DFT results

With HSE06, we obtain for Sr₃Ga₂O₆ (strontium gallium oxide) [I4/mmm, no. 139] a calculated band gap of 2.8 eV. With HSE06, we obtain for CsCl-type InRh [Pm3̄m, no. 221] (ε_biax = -1% in the (001) plane) a lowest zone-center optical phonon frequency (negative if imaginary) of 171.2 1/cm.